First-principles data

## diamond cubic elemental silicon, Vac_Si-mediated Sn_Si diffusion, path: the lowest for long-range travel, charge -1
r2SCAN results
remark: this method missed its lab check
energy barrier to migration with the cell volume changed hydrostatically by -1.5%: 1.406 eV
energy barrier to migration with the cell volume changed hydrostatically by +1.5%: 1.482 eV
E_m at -2% biaxial (001) in-plane strain, most favourable orientation: 1.299 eV
E_m at +2% biaxial (001) in-plane strain, most favourable orientation: 1.485 eV
activation energy for migration in the most favorable orientation, uniaxially stressed along [110] to -1% strain: 1.421 eV
activation energy for migration in the most favorable orientation, uniaxially stressed along [110] to +1% strain: 1.461 eV

## monoclinic hafnium dioxide, Vac_Hf-mediated Zr_Hf diffusion, path: the lowest for long-range travel along one line, charge -4
r2SCAN results
remark: a rival form or path lies close; not checked against measurements
energy barrier to migration with the cell volume changed hydrostatically by -1.5%: 3.068 eV
migration energy at -2% biaxial strain in the (001) plane: 3.075 eV
migration energy at +2% biaxial strain in the (001) plane: 3.069 eV
E_m under [100] uniaxial stress at -1% strain: 3.146 eV
E_m under [100] uniaxial stress at +1% strain: 3.139 eV

## c-indium sesquioxide, Laᵢ migration, path: the lowest for long-range travel, charge +3
r2SCAN results
remark: a rival form or path lies close; not checked against measurements
energy barrier to migration with the cell volume changed hydrostatically by -1.5%: 2.522 eV
energy barrier to migration with the cell volume changed hydrostatically by +1.5%: 2.201 eV
E_m at -2% biaxial (001) in-plane strain, most favourable orientation: 2.396 eV
E_m at +2% biaxial (001) in-plane strain, most favourable orientation: 2.005 eV
activation energy for migration in the most favorable orientation, uniaxially stressed along [110] to -1% strain: 2.288 eV
activation energy for migration in the most favorable orientation, uniaxially stressed along [110] to +1% strain: 2.257 eV

## 4H-carborundum [P6₃mc], Oᵢ migration, path: the lowest for long-range travel within one plane, charge 0
r2SCAN results
remark: a rival form or path lies close; not checked against measurements
energy barrier to migration with the cell volume changed hydrostatically by -1.5%: 2.891 eV
energy barrier to migration with the cell volume changed hydrostatically by +1.5%: 2.867 eV
migration energy at -2% biaxial strain in the (001) plane: 3.542 eV
migration energy at +2% biaxial strain in the (001) plane: 2.286 eV
activation energy for migration in the most favorable orientation, uniaxially stressed along [100] to -1% strain: 3.022 eV
activation energy for migration in the most favorable orientation, uniaxially stressed along [100] to +1% strain: 2.746 eV

## wurtzite aluminium nitride, Vac_Al-mediated Sc_Al diffusion, path: the lowest for long-range travel within one plane, charge -3
r2SCAN results
remark: a rival form or path lies close; not checked against measurements
energy barrier to migration with the cell volume changed hydrostatically by -1.5%: 2.488 eV
energy barrier to migration with the cell volume changed hydrostatically by +1.5%: 2.520 eV
migration energy at -2% biaxial strain in the (001) plane: 2.156 eV
migration energy at +2% biaxial strain in the (001) plane: 2.826 eV
activation energy for migration in the most favorable orientation, uniaxially stressed along [100] to -1% strain: 2.344 eV
activation energy for migration in the most favorable orientation, uniaxially stressed along [100] to +1% strain: 2.519 eV